DFT results

crystal & system & method & remark & maximum cross-section σ$_{max}$ of the 1st of 3 O K-edge absorption peaks [Mb] & O K-edge XANES peak height (absolute cross section, 2nd of 3 peaks) [Mb] & σ$_{peak}$ (O K-edge XAS, peak 3 of 3) [Mb] \\
\hline
amorphous InGaZnO$_{4}$ generated with a cooling rate of 270 K/ps & O atom (neighbours In at 2.05 Å (which has 5 O), In at 2.08 Å (5 O), Zn at 2.14 Å (5 O)), pristine, quenched model 4, 1 eV broadening, energies calibrated against the measured ZnO peak & LAK with a full core hole on r2SCAN geometries & not checked against measurements; a learned potential made the glass & 0.91 & 0.61 & 0.59 \\